Calculated properties

| Compound | Space group | Case | Method | Remark | Result |
|---|---|---|---|---|---|
| HfCrP | Pnma | - | DFT (r2SCAN) | - | net magnetization 0.0 μ_B/atom |
| pyrite-type SiP2 | Pa-3 | dilute Zn solute | DFT (r2SCAN) | it replaces Si | ΔH_sol at saturation 1.41 eV; relaxation volume ΔV_rel 5.1 Å³ per solute atom |